Simulation summary

When Ga1 Mn1 Sr1 (P4/nmm) is calculated with HSE06 (remark: doubtful: it includes the strain energy of another functional's geometry), the formation energy is -0.19 eV/atom.
We ran PBEsol on Ga2 La1 Ni4 Y1 (P-6m2) and found that its elastic constant C33 is 111.3 GPa, its elastic constant C44 is 26.22 GPa, its Poisson's ratio (Hill average) is 0.324, its longitudinal speed of sound in a polycrystal is 4.419 km/s, its transverse speed of sound in a polycrystal is 2.256 km/s and its elastic Debye temperature is 294.1 K.
When Ag1 Au3 In3 Sb2 (C222₁) is calculated with HSE06 (remark: doubtful: it includes the strain energy of another functional's geometry), the formation energy is -0.12 eV/atom.
When ordered Sn₃.₅Ge₂.₅Pb (Cm) is calculated with r2SCAN, the density of states within about 0.4 eV of the Fermi level is 0.100 states/eV per atom.